HfTeSe (P3m1, #156) was studied in DFT (LDA) (remark: doubtful: it includes the strain energy of another functional's geometry), where its mixing enthalpy with respect to P-3m1 HfSe2 and P-3m1 HfTe2 equals 5.346 meV per atom.